Computed values

When zirconium-doped β-Ga2O3 (C2/m) at a doping level of 6.3×10²⁰ cm⁻³ (1.67% of the gallium sites) (charge-neutral periodic doping, site bonded to 6 oxygen atoms, cell fixed to the undoped r2SCAN lattice, no spin-orbit interaction) is calculated with LAK on r2SCAN geometries (remark: not checked against measurements), the avg. energy of the Zr d level in the CB (vs. VBM) is 5.22 eV, the lower edge of the Zr d level in the conduction band relative to the VBM is 4.95 eV, the Zr d-level top in the CB (relative to VBM) is 5.38 eV, the electron filling of the zirconium d level resonant with the conduction band is 0.0 % and the Zr weight (Zr d level in CB) is 70 %.
We ran r2SCAN on InGaZnO4 (R3m) with Zr on 11.1% of the Ga sites (1.4×10²¹ cm⁻³) (crystal with Ga and Zn in separate layers, periodic array of neutral dopants, at the undoped r2SCAN lattice, no spin-orbit coupling) (remark: not checked against measurements) and found that its avg. energy of the Zr d level in the CB (vs. VBM) is 4.94 eV, its lower edge of the Zr d level in the conduction band relative to the VBM is 4.64 eV, its Zr d-level top in the CB (relative to VBM) is 5.21 eV, its electron filling of the zirconium d level resonant with the conduction band is 0.0 % and its Zr weight (Zr d level in CB) is 56 %.
When ZnO (P63mc) with Zr on 1.39% of the Zn sites (5.9×10²⁰ cm⁻³) (periodic array of neutral dopants, at the undoped r2SCAN lattice, no spin-orbit coupling) is calculated with TASK on r2SCAN geometries (remark: not checked against measurements), the avg. energy of the Zr d level in the CB (vs. VBM) is 4.47 eV, the lower edge of the Zr d level in the conduction band relative to the VBM is 4.40 eV, the Zr d-level top in the CB (relative to VBM) is 4.57 eV, the electron filling of the zirconium d level resonant with the conduction band is 0.0 % and the Zr weight (Zr d level in CB) is 70 %.
When Zr-doped InGaZnO4 (R3m, 6.25% of Ga sites, 7.7×10²⁰ cm⁻³) (host crystal with unmixed Ga and Zn layers at its undoped r2SCAN lattice constants, regularly spaced neutral dopants, without spin-orbit effects) is calculated with LAK on r2SCAN geometries (remark: not checked against measurements), the avg. energy of the Zr d level in the CB (vs. VBM) is 4.95 eV, the lower edge of the Zr d level in the conduction band relative to the VBM is 4.65 eV, the Zr d-level top in the CB (relative to VBM) is 5.13 eV, the electron filling of the zirconium d level resonant with the conduction band is 0.0 % and the Zr weight (Zr d level in CB) is 59 %.